Simulation summary

SiH2I2 adsorbed on fluorinated bixbyite Y2O3(111), with 3.1 bridging F per nm² (coverage 0.52 per nm², intact) was studied in r2SCAN+rVV10 (remark: at best metastable, as a reacted form is lower in r2SCAN+rVV10), where its shortest adsorbate–surface I–Y distance equals 3.33 Å, its shortest adsorbate–surface H–Y distance equals 2.35 Å, its shortest adsorbate–surface Si–O distance equals 1.70 Å, its largest I-Si bond length change upon adsorption equals 0.144 Å and its largest Si-H bond length change upon adsorption equals 0.057 Å.